Task: estimate the transition-state theory on HSE06-D3(BJ)//r²SCAN+rVV10 result for the reaction O-H* + Mo(NtBu)2(NMe2)2 → O-Mo(NtBu)(NHtBu)(NMe2)2* (Mo(NtBu)2(NMe2)2 = bis(tert-butylimido)bis(dimethylamido)molybdenum) on amorphous SiO2 with 4.1 OH per nm² (1.45 nm² cell, gas at 10 Pa) (remark: r2SCAN+rVV10 missed its lab check on sticking probabilities; a lower path may exist; one patch of a glass that a learned potential made; the adsorbed and transition states count from slightly different forms of the surface; the product can fall back, so it assumes a further step that takes 1 s; the reference surface relaxed to a lower form; the slab has a lower form; with estimated vibrations).
Answer: log10 of the net rate per site in s⁻¹, ignoring competing reactions (150 °C) -2.0, log10 of the net rate per site in s⁻¹, ignoring competing reactions (250 °C) -5.7, log10 of the net rate per site in s⁻¹, ignoring competing reactions (350 °C) -8.1 and log10 of the net rate per site in s⁻¹, ignoring competing reactions (450 °C) -9.9